monoclinic Sr2Bi2O5 (P2_1/c), neutral Bi on the Sr site (BiSr), 36 atoms per supercell
functional: r2SCAN
mean outward shift of the defect site's first shell of neighbours: -0.127 Å
largest shift of a host atom: 0.352 Å

Hf2NbC3 (I4/mmm), neutral Nb-on-Hf antisite, 30-atom cell
functional: r2SCAN
mean outward shift of the defect site's first shell of neighbours: -0.021 Å
largest shift of a host atom: 0.022 Å